crystal; symmetry; case; theory; remark; result
NbMo(100) surface; P2/m, #10; 9.3 Å thick film; WC; doubtful: it includes the strain energy of another functional's geometry; specific surface energy 3.0 J/m²
Hf2TiSi3O12; P2; -; MACE-MPA-0 (machine-learned potential); -; formation energy from the elements -3.2 eV per atom
HfCoNiSi2; I-4m2, #119; neutral point defect Si_Co, 25-site supercell, all Δμ = 0 relative to the elemental phases; DFT (PBEsol); -; energy of formation 1.5 eV
Ga3As2Sb(11-20) surface; P3m1, #156; 4.2 Å thick film; AM05; -; valence band maximum below the vacuum level 5.0 eV